Simulation summary

Formula  Symmetry  System  Method  Remark  log10 of the vacancy concentration per host atom required to trap 50% of the I at 100 °C  log10 of the vacancy concentration per host atom required to trap 50% of the I at 400 °C  log10 of the vacancy concentration per host atom required to trap 50% of the I at 800 °C
IrO2  P42/mnm  I trapped at a vacancy of Ir  r2SCAN+rVV10 on rescaled r2SCAN geometries  not checked against measurements; the small cell strains the interstitial, raising its energy  -117.3  -65.0  -40.8